* Cu5AgBe3Al (space group #99): r²SCAN net magnetization 0.00 μB/atom
* RbGdO2 (space group R-3m), temperature: 300: Boltzmann equation in PET-OMat, on a structure that the potential relaxed and DFT didn't mean lattice thermal conductivity κL at room temperature (BTE, machine learning potential) 4.77 W/m-K, lattice thermal conductivity along the most conductive direction at room temperature from the Boltzmann transport equation with a machine-learned potential 5.71 W/m-K, lattice contribution to the thermal conductivity at room temperature, minimized over direction (Boltzmann equation, ML interatomic potential) 2.90 W/m-K, highest-to-lowest directional ratio of lattice thermal conductivity κl at room temperature obtained by solving the BTE with a machine learning potential (MLP) 1.97, average lattice thermal conductivity without isotope scattering at room temperature from the Boltzmann transport equation with a machine-learned interatomic potential 4.82 W/m-K, mean ratio of phonon linewidth to phonon frequency at room temperature from the Boltzmann equation with MLIP force constants 2.95 %
* MgCd3Si4P8 (space group #81): HSEsol mean atomic volume 20.7 Å³/atom
* GeSi5 (space group #164): DD-RSH-CAM with spin-orbit coupling theoretical electronic band gap 0.93 eV